Calculated properties

an α-In2Se3-type monolayer of In2S3, at -1% biaxial strain, uniform polarization reversal at fixed lattice, starting with the fourfold metal below and sixfold above, s is the path length over all atoms by r²SCAN+rVV10 (remark: not checked against measurements) -> energy relative to the start at s = 0.38 Å 5.7 meV per 5-atom cell, energy relative to the start at s = 0.68 Å 13.4 meV per 5-atom cell, energy relative to the start at s = 0.99 Å 17.8 meV per 5-atom cell, energy relative to the start at s = 1.4 Å 9.1 meV per 5-atom cell, energy relative to the start at s = 1.95 Å -33.0 meV per 5-atom cell, energy relative to the start at s = 2.39 Å -54.7 meV per 5-atom cell